Calculated properties

* cubic InF$_{3}$ (space group #221): LDA computed smallest direct gap 4.224 eV; vs measured: InF3 (R-3c): band gap 8.2 eV
* trigonal Mo$_{4}$S$_{7}$Se (space group #156), biaxial ε$_{∥}$ = -3%, (0001) plane: PBE+D3(BJ) a 3.069 Å, c-axis lattice parameter 24.57 Å, ρ$_{calc}$ 5.696 g/cm^3, average nearest-neighbor distance 2.391 Å, min. S–1NN distance 2.375 Å, d$_{max}$ from S to its first coordination shell 2.383 Å
* Ca2AuAgSb4 (space group P-4m2): PET-OMat-S (machine-learned potential) formation energy per atom -0.51 eV/atom
* orthorhombic ZnSiN$_{2}$ (space group #46): r²SCAN ρ$_{calc}$ 4.257 g/cm^3, average nearest-neighbor distance 1.774 Å, a 5.352 Å, b lattice parameter 7.030 Å, c-axis lattice parameter 5.038 Å, average Si-site bond length (4 nearest neighbors) 1.735 Å
* rhombohedral Au$_{2}$CuSn$_{3}$ (space group #167): LDA (remark: doubtful: it includes the strain energy of another functional's geometry) formation energy per atom -0.17 eV/atom
* trigonal Ni$_{4}$Cu$_{3}$In$_{7}$ (space group #156), under 5 GPa pressure: PBE (remark: doubtful) density of states within about 0.4 eV of the Fermi energy 0.750 states/eV per atom
* ScInN2 (space group P4/mmm), -1% uniaxial strain along [110]: PET-MAD-S 1.6 (machine-learned potential) (remark: without LO-TO splitting) ω$_{max}$(Γ) 513 cm-1
* cubic double perovskite Ba$_{2}$MgWO$_{6}$, biaxial ε$_{∥}$ = -1.6%, (001) plane: HSE06@PBE computed electronic band gap 4.60 eV
* orthorhombic Ni$_{2}$CuIn$_{3}$ (space group #65): PBEsol formation energy per atom -0.18 eV/atom
* SnP (space group Fm-3m), on the lattice of SnAs: LDA density of states within about 0.2 eV of the Fermi energy 0.335 states/eV per atom, Fermi velocity averaged over the Fermi surface 13.61 10⁵ m/s
* tetragonal Hf$_{2}$CN (space group #123), biaxial ε$_{∥}$ = -0.8%, (001) plane: PET-MAD-S 1.6 (machine-learned potential) strain-induced change in total energy 2.831 meV/atom, average in-plane stress (tensile positive) -4.812 GPa
* orthorhombic SiGe (space group #38), biaxial ε$_{∥}$ = -1.2%, (100) plane: GFN1-xTB (tight binding) V/N 22.8 Å³/atom
* trigonal PdNiGe (space group #156), biaxial ε$_{∥}$ = -1.6%, (0001) plane: PBE V/N 14.3 Å³/atom
* C15 Laves phase BaPd$_{2}$ (space group #227): PBE (remark: doubtful) density of states within about 0.2 eV of the Fermi energy 0.245 states/eV per atom
* orthorhombic FeCoMnNi (space group #47), -2% [100] uniaxial strain: MEAM (force field) strain-induced change in total energy 1.746 meV/atom, uniaxial stress (tension positive) -2.349 GPa
* tetragonal SrCuZnGe$_{2}$ (space group #119), biaxial ε$_{∥}$ = -0.75%, (001) plane: PBEsol V/N 18.4 Å³/atom